Simulation summary

Crystal  Symmetry  Method  Maximum ρλ over the transport axes [×10⁻¹⁶ Ω m²]
Th7Fe3  P63mc  DFT (r2SCAN)  32.5